La3Au2In4 [C2/m] by r2SCAN -> electric field gradient Vzz at Au 37.7 ×10²¹ V/m², η of the EFG at Au 0.17, magnitude of the Au quadrupole coupling constant 499 MHz, frequency of the uppermost Au NQR line 251 MHz